Computed values

When an O atom (bonded to 1 Ga and 2 Zn; 2.94 Å from the defect) at an O vacancy holding one H (charge +1; as H on metal; the missing O was bonded to 1 Ga and 2 Zn; nearest metals Ga at 1.7 Å, Zn at 2.0 Å, Zn at 2.2 Å, Zn at 2.9 Å and Zn at 3.8 Å) in amorphous Ga-Zn oxide (Ga:Zn = 1:1) is calculated with r2SCAN (remark: such values missed their lab check; a learned potential made the glass), the ¹⁷O C_Q is 4.94 MHz and the quadrupolar asymmetry parameter η_Q is 0.31.
We ran r2SCAN on an O atom (bonded to 4 In; 3.57 Å from the defect) at interstitial H (charge -1; as a hydroxyl; nearest metals In at 2.4 Å, In at 2.6 Å, In at 2.8 Å, In at 2.8 Å and In at 3.5 Å) in amorphous In-Ga oxide (In:Ga = 3:1) (remark: such values missed their lab check; a learned potential made the glass; it may ionize in a larger cell; metals trap two of the electrons, and in HSE06 such forms are almost never as stable as charge +1; includes a lasting rearrangement of the glass) and found that its ¹⁷O C_Q is -2.02 MHz and its quadrupolar asymmetry parameter η_Q is 0.38.
When an O atom (bonded to 3 Ga; 2.56 Å from the defect) at interstitial H (charge -1; as H on metal; nearest metals Ga at 1.5 Å, Ga at 2.7 Å, Ga at 2.8 Å, Ga at 3.2 Å and Zn at 3.4 Å) in amorphous Ga-Zn oxide (Ga:Zn = 5:1) is calculated with HSE06 on r2SCAN geometries (remark: such values missed their lab check; a learned potential made the glass; usually not the lowest form at this charge), the ¹⁷O C_Q is 7.01 MHz.
When an O atom (bonded to 2 Ga and 1 Zn; 2.85 Å from the defect) at interstitial H (charge +1; as a hydroxyl; nearest metals Zn at 2.4 Å, Ga at 2.7 Å, Zn at 2.8 Å, Ga at 2.8 Å and Zn at 2.9 Å) in low-density amorphous InGaZnO4 (5.53 g/cm³) is calculated with HSE06 on r2SCAN geometries (remark: such values missed their lab check; a learned potential made the glass), the ¹⁷O C_Q is 5.92 MHz.